Formula  System  Method  EA [eV]
Pb₄CdTe₅  (100)-oriented film, film thickness ~8 Å, {322}-oriented with respect to the parent cubic axes, S in place of the outermost Te  r²SCAN  3.95